| Compound | Space group | Theory | Result |
|---|---|---|---|
| cubic scandium oxide | Ia-3 | DFT (r2SCAN) | elastic modulus C33 288 GPa; elastic modulus C44 92.5 GPa; elastic modulus C66 92.5 GPa |
| Pd₃P₂S₈ (palladium thiophosphate) | P-3m1 | DFT (PBE) | enthalpy of formation -0.34 eV atom⁻¹ |
| BaZnF4 | Cmc21 | HSE06+D3 | elastic modulus C33 85.2 GPa; elastic modulus C44 19.6 GPa; elastic modulus C66 29.6 GPa |
| strontium gold silicide (SrAuSi₃) | I4mm | r2SCAN+rVV10 | energy required to separate the solid into free neutral atoms 4.43 eV atom⁻¹ |